Simulation summary

the reaction CH3CH2OH* → CH2CH2OH* + H* on Ru(0001) precovered with 2.0 CH2CHCHCH2 per nm², 1.02 nm² cell
functional: RPBE//rev-vdW-DF2
remark: it binds differently on the clean surface
transition-state energy relative to that on the clean surface, both referenced to the gas phase: 0.48 eV

the reaction HCHO* → HCO* + H* on Ir(111) precovered with 3.1 acac per nm², 1.61 nm² cell, acac: acetylacetonate
functional: r2SCAN+rVV10//rev-vdW-DF2
remark: the same calculation in rev-vdW-DF2 missed its lab check on clean surfaces' barriers; the layer has a lower arrangement that the search missed; the layer rearranges into a higher form than its reference, and a lower one may exist; the search may have missed a lower arrangement of the layer; the saddle is mainly another motion than the bond's breaking; the clean surface's cell may differ in width; the clean surface's value is doubtful
transition-state energy relative to that on the clean surface, both referenced to the gas phase: 0.12 eV